Computed values

ωB97X-D3(BJ) gives the first-order saddle point on the gas-phase protolysis pathway from BCl₂OCH₃ + CH₃OH to BCl(OCH₃)₂ + HCl (singlet path) an imaginary frequency ν‡ (absolute value) of 618 cm⁻¹ and a sum of Hirshfeld charges on the atoms of the first reactant of -0.25 e. optB88-vdW//rev-vdW-DF2 predicts that the splitting of surface-bound CoH(PF₃)₄ into surface-bound Co(PF₃)₄ and H on the Co/Si-terminated (100) face of CoSi already carrying 20.5 adsorbed cobalt atoms per square nanometer (1.56 nm² cell) (remark: the same calculation in rev-vdW-DF2 missed its lab check on clean surfaces' barriers; it binds differently on the clean surface; the clean surface's value is doubtful) has a ΔE_TS relative to the clean surface (gas-phase reference for both) of -0.09 eV. r²SCAN ΔSCF on r²SCAN+rVV10 geometries predicts that a surface Ti atom (bonded to 3 N, and to 2 Cl of the adsorbate; 1.0 Å above the adsorbate-free surface's top heavy atom) beside reacted Cl2 (split into 2 × Cl (on Ti)) on (111) face of TiN with NH filling all positions of the missing next nitrogen layer (coverage 1.08 per nm²) (remark: its lab check passed, but had no case like this; an idealized termination; its calibration, in a metal, may not carry over; other products may be lower) has a BE(Ti 2p3/2) relative to the Fermi edge with single-line experimental calibration of 455.88 eV. r²SCAN+rVV10 gives Ruddlesden-Popper-type Sr₄Hf₃O₁₀ ((001) film at +2% biaxial strain, space group P21/c, the ideal Ruddlesden-Popper cell's axes a ≤ b) (remark: this method missed its lab check; the Ruddlesden-Popper cell can't hold tilts that may lower it; r2SCAN+rVV10 missed a lab check of how strain shifts anatase's soft mode) a soft TO mode frequency for E ∥ a of 43 cm⁻¹, a frequency of the soft mode polarized along b of 43 cm⁻¹, an ω_soft (E ∥ c) of 141 cm⁻¹, a soft-mode fraction of the ionic dielectric constant along a of 0.15, a Δε_soft/ε_ion along b of 0.15 and a ratio of the soft-mode dielectric strength to the ionic permittivity along c of 0.12. RPBE//r²SCAN+rVV10 predicts that the reaction Si-H* + Co(iPr-amd)2 → Si-Co(iPr-amd)* + HiPr-amd (ligand exchange on a hydrogen-ended surface; iPr-amd = N,N'-diisopropylacetamidinato) on H-covered Si(100)-(2×1) at 1 ML (one H per dimer atom) (1.18 nm² cell) (remark: not checked against measurements; a structure isn't fully relaxed) has a pre-reaction adsorption energy, negative when bound of 0.67 eV, an energy of reaction between isolated reactants and isolated products of 1.01 eV, an overall reaction energy at the best site found, separated reactants to separated products of 0.18 eV and an E_rxn with the gaseous product still adsorbed, relative to the separated reactants of 1.91 eV. HSE06 hybrid DFT predicts that Ir on Ti's site in tetragonal SrTiO3 [I4/mcm] (charge 0, spin 1/2, about C1 symmetry, nucleus: Ir with 6 O at 1.95 to 2.01 Å, part of the defect and with the most spin) (remark: transition-metal guests' couplings missed their lab check; much of the isotropic part may be the PAW potential's error; the PAW potential made test molecules' isotropic parts too large; some of the distortion may be the host's own; the orbital term is left out, and may be large; the isotropic part lacks core polarization; in a test radical the isotropic part was over 25% off the all-electron value) has an A_iso(¹⁹³Ir) of -81.1 MHz. PBEsol ΔSCF on r²SCAN+rVV10 geometries gives a surface O atom (bonded to 2 Si, and to Hf of the adsorbate; 0.5 Å below the adsorbate-free surface's top heavy atom) beside intact adsorbed Hf(NEt2)4 on F/a-SiO₂ at 4.1 F atoms nm⁻² (coverage 0.69 per nm²) (remark: its lab check passed, but had no case like this; one small patch, and a learned potential made the glass; the surface is metastable, as it has a lower form) a BE(O 1s) relative to E_vac of the surface prior to adsorption (single-line experimental calibration) of 537.97 eV and an O 1s binding energy shift relative to the substrate peak of -0.80 eV. r2SCAN meta-GGA gives an O atom (bonded to 4 In; 3.07 Å from the defect) at an O vacancy (charge 0; the missing O was bonded to 4 In; nearest metals In at 2.0 Å, In at 2.2 Å, In at 2.5 Å, In at 2.5 Å and In at 3.4 Å) in amorphous In2O3 (remark: such values missed their lab check; a learned potential made the glass; it may ionize in a larger cell) a ¹⁷O C_Q of 1.33 MHz and an asymmetry η_Q of the quadrupole coupling tensor of 0.49. PBEsol on r²SCAN geometries gives Pd on W's site in amorphous W4N (mean over sites) (remark: not checked against measurements; a learned potential made the glass; sites were chosen for an easy hop of the host's atom) an E_m (hop into adjacent W vacancy) of 0.50 eV. ωB97M-V/SMD//B3LYP-D4 predicts that the aqueous oxidation of the Si-H bond of SiH2(CH3)-H (a cluster model of hydrogen-rich SiC or SiCO) by peracetic acid (3 further explicit waters, etchant at 1 mol/L, multistep oxidation) (remark: this method missed its lab check) has a free energy of the pre-reaction complex with respect to the isolated reactants at 25 °C of 21.5 kJ/mol, a first transition-state free energy referenced to the reactants at infinite separation (silicon–oxygen bond formation, 25 °C) of 122.3 kJ/mol, a Gibbs free energy of the intermediate (adduct) relative to the separated reactants at 25 °C of 114.3 kJ/mol, a G(TS2) − G(separated reactants) for H–O bond making, Si–H and O–O bond breaking and H transfer at 25 °C of 141.8 kJ/mol and a product-complex free energy at 25 °C, referenced to the free reactants of -409.0 kJ/mol. optB88-vdW//rev-vdW-DF2 gives decomposition of Si₃H₈* to SiH₃SiH₂* + SiH₃* on t-MoSi₂(112) with Si termination and a precoverage of 5.6 I/nm² (1.24 nm² cell) (remark: not checked against measurements; the surface itself rearranges; the layer rearranges into a higher form than its reference, and a lower one may exist; the search may have missed a lower arrangement of the layer) a ΔE_r (each adsorbed species calculated separately) of 0.30 eV. r²SCAN on r²SCAN+rVV10 geometries predicts that an O atom (in OH; bonded to H, and to C of the surface) of reacted atomic O (turned into OH (with H from the slab, on C)) on diamond(100)-(2×1), with one H on each dimer atom (coverage 0.99 per nm²) (remark: other products may be lower) has a Bader charge on O in the ground state of -1.19 e, an atoms-in-molecules (AIM) charge on O with the core vacancy present and its charge counted of -0.73 e and a ΔN_Bader of the adsorbate (core-hole state minus ground state, overestimates charge transfer) of 0.31.